Task: estimate the r2SCAN on HSE06 geometries result for substitutional Ru on the Zn site (RuZn) in wurtzite zinc monoxide (charge +1, spin 5/2, about C3v symmetry, nucleus: Zn with 4 O at 1.95 to 2.01 Å, 3.3 Å from the atom with the most spin, mean of 6 alike).
Answer: ⁶⁷Zn electric quadrupole coupling e²qQ/h 10.4 MHz and Voronoi atomic spin population ρ 0.011 electrons

Task: estimate the r2SCAN on HSE06 geometries result for a vacancy–W defect pair (VIn–WIn) in indium gallium zinc oxide (InGaZnO₄) (space group P2/m, #10) (Ga and Zn ordered in rows, charge +1, spin 1/2, on the In site with 6 O at a mean 2.19 Å and the In site with 6 O at a mean 2.19 Å, about C1 symmetry, nucleus: Zn with 5 O at 1.97 to 2.20 Å, 2.02 Å from the atom with the most spin).
Answer: ⁶⁷Zn electric quadrupole coupling e²qQ/h -9.86 MHz and Voronoi atomic spin population ρ 0.024 electrons

Q: What does PBEsol on HSE06 geometries give for a C–Zn defect pair (Cᵢ–Zn_{Si}) in diamond cubic elemental silicon (space group Fd3̄m, #227) (charge -1, spin 1/2, about C2v symmetry, nucleus: Zn with 1 C at 1.94 Å and 2 Si at 2.29 Å, part of the defect, 1.94 Å from the atom with the most spin) (remark: a lower, rearranged state exists)?
A: The ⁶⁷Zn electric quadrupole coupling e²qQ/h is 66.7 MHz and the Voronoi atomic spin population ρ is 0.019 electrons.